First-principles data

Crystal  System  Method  Remark  Result
F/Ge(111) at a coverage of one F on every top-layer Ge atom  etch step (*Ge)2GeF2 + HF(g) → (*Ge)GeF3 + *GeH (HF breaking the Ge-Ge back bond; once the site has reacted with 1 F2), in-plane cell area of 1.25 nm²  HSE06-D3(BJ)//r²SCAN+rVV10  an adsorbed atom starts beneath the surface; its k-points omit Γ, so the gap may be too wide; other bonds change too  calculated E_g of the thin slab at the TS, surface states included 1.43 eV; calculated electronic gap of the thin slab model with surface-bound products, counting surface states 1.84 eV
Si(100)-(2×1), with one H on each dimer atom  etch step (*Si)2(*SiH)Si(CH3) + H2O(g) → (*Si)2Si(CH3)(OH) + *SiH2 (H2O breaking the Si-Si dimer bond), 1.18 nm² cell  HSE06-D3(BJ)//r²SCAN+rVV10  its k-points omit Γ, so the gap may be too wide  calculated energy gap E_g of the thin slab with its surface states prior to the reaction 2.11 eV; energy of the highest occupied state of the initial slab, referenced to vacuum -5.35 eV; position of the slab's lowest empty level prior to reaction, with the vacuum level set to zero -3.24 eV; calculated E_g of the thin slab at the TS, surface states included 2.09 eV; calculated electronic gap of the thin slab model with surface-bound products, counting surface states 2.15 eV
bare α-quartz SiO2(0001), closed by siloxane bridges  etch step (*O)4Si + HF(g) + NH3(g) → (*O)3SiF + *OH + NH3(g) (HF breaking the Si-O back bond, with NH3 as the proton's relay), in-plane cell area of 1.44 nm²  HSE06-D3(BJ)//r²SCAN+rVV10  one edge is a state of the slab's back  calculated energy gap E_g of the thin slab with its surface states prior to the reaction 7.71 eV; energy of the highest occupied state of the initial slab, referenced to vacuum -9.71 eV; position of the slab's lowest empty level prior to reaction, with the vacuum level set to zero -2.00 eV
Cl/Si0.5Ge0.5(100)-(2×1) at a coverage of one Cl on each dimer atom  etch step (*Ge)2(*SiCl)GeCl + HCl(g) → (*Ge)(*SiCl)GeCl2 + *GeH (HCl breaking the Ge-Ge back bond), reactant geometry at Ge: r(Ge–Cl) = 2.16, r(Ge–Ge) = 2.44 and 2.45, r(Ge–Si) = 2.47 Å, scissile bond 2.45 Å, A_cell = 1.22 nm²  HSE06-D3(BJ)//r²SCAN+rVV10  its k-points omit Γ, so the gap may be too wide; one random arrangement of the alloy  calculated energy gap E_g of the thin slab with its surface states prior to the reaction 1.89 eV; energy of the highest occupied state of the initial slab, referenced to vacuum -6.60 eV; position of the slab's lowest empty level prior to reaction, with the vacuum level set to zero -4.71 eV; calculated E_g of the thin slab at the TS, surface states included 1.50 eV; calculated electronic gap of the thin slab model with surface-bound products, counting surface states 1.97 eV
SiC (4H polytype, (0001) surface, each top Si singly H-terminated)  etch step (*C)3SiH + HCl(g) → (*C)3SiCl + H2(g) (HCl replacing H), in-plane cell area of 0.98 nm²  HSE06-D3(BJ)//r²SCAN+rVV10  on the hexagonally stacked one of this polytype's two terraces  calculated energy gap E_g of the thin slab with its surface states prior to the reaction 3.44 eV; energy of the highest occupied state of the initial slab, referenced to vacuum -6.51 eV; position of the slab's lowest empty level prior to reaction, with the vacuum level set to zero -3.07 eV; calculated E_g of the thin slab at the TS, surface states included 3.36 eV; calculated E_LUMO − E_HOMO of the reacted thin slab (surface states counted, any gas product removed) 3.42 eV; top of the slab's occupied states relative to vacuum at the end of the step, with any evolved gas removed -6.67 eV
a-Si3N4 surface at coverages of 4.3 nm⁻² for NH2 and 4.3 nm⁻² for NH  etch step (*N)3Si(NH2) + HF(g) → (*N)3SiF + NH3(g) (HF replacing NH2, with a neighbouring group of the surface as the proton's relay), Si site with initial Si-N bond lengths of 1.73, 1.73, 1.79 and 1.79 Å, cleavage of the 1.73 Å bond, 1.16 nm² surface cell  HSE06-D3(BJ)//r²SCAN+rVV10  its edge-sharing tetrahedra may be unusually reactive; one patch of a glass that a learned potential made; one site of one small amorphous model; the surface is metastable, as it has a lower form  calculated E_LUMO − E_HOMO of the reacted thin slab (surface states counted, any gas product removed) 4.73 eV; top of the slab's occupied states relative to vacuum at the end of the step, with any evolved gas removed -5.72 eV; bottom of the slab's unoccupied states relative to vacuum at the end of the step, with any evolved gas removed -0.99 eV